HISS run on H2O impurity (one molecule, intact or as two OH) in amorphous 1:4:1 In-Ga-Zn oxide, at a site beside a void where it rests at charge 0 as a whole molecule, with O bonded to In at 2.31 Å (remark: a learned potential made the glass; not checked against measurements, and a related check on crystals missed; one site in one model) finished: energy difference ΔE (two hydroxyls minus intact molecule) = 0.14 eV
HISS run on H2O impurity (one molecule, intact or as two OH) in amorphous 2:1:1 In-Ga-Zn oxide, at a site beside a void where it rests at charge 0 as a whole molecule, with O bonded to Zn at 2.11 Å (remark: a learned potential made the glass; not checked against measurements, and a related check on crystals missed; one site in one model) finished: energy difference ΔE (two hydroxyls minus intact molecule) = -0.17 eV
hybrid DFT (HSE06) run on one added water molecule (whole or as two hydroxyls) in amorphous In-Ga-Zn oxide (In:Ga:Zn = 3:2:1), at a site beside a void where it rests at charge 0 as two hydroxyls, with O bonded to In at 2.19 Å, In at 2.27 Å, In at 2.38 Å, and O bonded to Ga at 1.96 Å, Ga at 2.02 Å (remark: a learned potential made the glass; not checked against measurements, and a related check on crystals missed; one site in one model) finished: energy difference ΔE (two hydroxyls minus intact molecule) = -0.13 eV
hybrid DFT (HSE06) run on one added water molecule (whole or as two hydroxyls) in amorphous In-Ga-Zn oxide (In:Ga:Zn = 1:3:6), at a site beside a void where it rests at charge 0 as two hydroxyls, with O bonded to Zn at 1.93 Å, Zn at 1.93 Å, and O bonded to Ga at 1.86 Å, Zn at 1.92 Å (remark: a learned potential made the glass; not checked against measurements, and a related check on crystals missed; one site in one model; includes a lasting rearrangement of the glass) finished: energy difference ΔE (two hydroxyls minus intact molecule) = -0.62 eV
HISS run on H2O impurity (one molecule, intact or as two OH) in amorphous 2:1:2 In-Ga-Zn oxide, at a site beside a void where it rests at charge 0 as two hydroxyls, with O bonded to Zn at 1.90 Å, In at 2.18 Å, and O bonded to Zn at 2.06 Å, Zn at 2.16 Å, Zn at 2.22 Å (remark: a learned potential made the glass; not checked against measurements, and a related check on crystals missed; one site in one model; includes a lasting rearrangement of the glass) finished: energy difference ΔE (two hydroxyls minus intact molecule) = -0.20 eV
HISS run on one added water molecule (whole or as two hydroxyls) in amorphous In-Zn oxide (In:Zn = 1:3), at a site beside a void where it rests at charge 0 as two hydroxyls, with O bonded to Zn at 2.01 Å, Zn at 2.04 Å, Zn at 2.06 Å, and O bonded to Zn at 2.04 Å, Zn at 2.08 Å, Zn at 2.09 Å (remark: a learned potential made the glass; not checked against measurements, and a related check on crystals missed; one site in one model) finished: energy difference ΔE (two hydroxyls minus intact molecule) = -1.32 eV
hybrid DFT (HSE06) run on H2O impurity (one molecule, intact or as two OH) in amorphous 3:1:1 In-Ga-Zn oxide, at a site beside a void where it rests at charge 0 as two hydroxyls, with O bonded to In at 2.15 Å, In at 2.18 Å, Zn at 2.24 Å, and O bonded to In at 2.12 Å, In at 2.29 Å (remark: a learned potential made the glass; not checked against measurements, and a related check on crystals missed; one site in one model) finished: energy difference ΔE (two hydroxyls minus intact molecule) = -0.49 eV
HSE06 (relaxed in HSE06) run on one added water molecule (whole or as two hydroxyls) in amorphous Ga-Zn oxide (Ga:Zn = 2:1), at a site beside a void where it rests at charge 0 as two hydroxyls, with O bonded to Ga at 1.88 Å, Ga at 1.95 Å, and O bonded to Ga at 1.83 Å (remark: a learned potential made the glass; not checked against measurements, and a related check on crystals missed; one site in one model; includes a lasting rearrangement of the glass) finished: energy difference ΔE (two hydroxyls minus intact molecule) = -0.42 eV
DD-PBE0 run on single water molecule incorporated molecularly or as two hydroxyl groups in melt-quenched amorphous InGaZnO₄ (3 K/ps), mean over sites beside voids (remark: a learned potential made the glass; not checked against measurements, and a related check on crystals missed) finished: energy difference ΔE (two hydroxyls minus intact molecule) = -0.49 eV
HISS run on amorphous In₂O₃ with one added water molecule (intact or forming two hydroxyl groups), at a site beside a void where it rests at charge 0 as two hydroxyls, with O bonded to In at 2.15 Å, In at 2.17 Å, In at 2.19 Å, and O bonded to In at 2.14 Å, In at 2.17 Å (remark: a learned potential made the glass; not checked against measurements, and a related check on crystals missed; one site in one model) finished: energy difference ΔE (two hydroxyls minus intact molecule) = -0.90 eV
HSE06 (relaxed in HSE06) run on amorphous Ga₂O₃ with one added water molecule (intact or forming two hydroxyl groups), at a site beside a void where it rests at charge 0 as a whole molecule, with O bonded to Ga at 2.20 Å (remark: a learned potential made the glass; not checked against measurements, and a related check on crystals missed; one site in one model) finished: energy difference ΔE (two hydroxyls minus intact molecule) = 0.13 eV
DFT (r2SCAN) run on one added water molecule (whole or as two hydroxyls) in amorphous Ga-Zn oxide (Ga:Zn = 1:5), at a site beside a void where it rests at charge 0 as two hydroxyls, with O bonded to Zn at 1.94 Å, Zn at 2.01 Å, Zn at 2.36 Å, and O bonded to Zn at 2.12 Å, Zn at 2.13 Å, Zn at 2.14 Å (remark: a learned potential made the glass; not checked against measurements, and a related check on crystals missed; one site in one model) finished: energy difference ΔE (two hydroxyls minus intact molecule) = -0.72 eV
DFT (r2SCAN) run on H2O impurity (one molecule, intact or as two OH) in amorphous 1:3:2 In-Ga-Zn oxide, at a site beside a void where it rests at charge 0 as two hydroxyls, with O bonded to Ga at 1.94 Å, In at 2.32 Å, and O bonded to Ga at 1.89 Å, In at 2.17 Å (remark: a learned potential made the glass; not checked against measurements, and a related check on crystals missed; one site in one model) finished: energy difference ΔE (two hydroxyls minus intact molecule) = -0.16 eV
DFT (r2SCAN) run on H2O impurity (one molecule, intact or as two OH) in amorphous 1:2:1 In-Ga-Zn oxide, at a site beside a void where it rests at charge 0 as two hydroxyls, with O bonded to Ga at 1.92 Å, Ga at 2.03 Å, and O bonded to Ga at 1.92 Å, Ga at 2.03 Å (remark: a learned potential made the glass; not checked against measurements, and a related check on crystals missed; one site in one model; includes a lasting rearrangement of the glass) finished: energy difference ΔE (two hydroxyls minus intact molecule) = -0.60 eV
hybrid DFT (HSE06) run on one added water molecule (whole or as two hydroxyls) in amorphous Ga-Zn oxide (Ga:Zn = 1:1), at a site beside a void where it rests at charge 0 as two hydroxyls, with O bonded to Ga at 1.88 Å, Ga at 1.98 Å, and O bonded to Ga at 2.00 Å, Ga at 2.14 Å, Ga at 2.20 Å (remark: a learned potential made the glass; not checked against measurements, and a related check on crystals missed; one site in one model) finished: energy difference ΔE (two hydroxyls minus intact molecule) = -0.15 eV
HISS run on one added water molecule (whole or as two hydroxyls) in amorphous In-Zn oxide (In:Zn = 1:2), at a site beside a void where it rests at charge 0 as two hydroxyls, with O bonded to Zn at 2.02 Å, In at 2.15 Å, In at 2.26 Å, and O bonded to Zn at 2.01 Å, Zn at 2.04 Å, In at 2.16 Å (remark: a learned potential made the glass; not checked against measurements, and a related check on crystals missed; one site in one model) finished: energy difference ΔE (two hydroxyls minus intact molecule) = -0.79 eV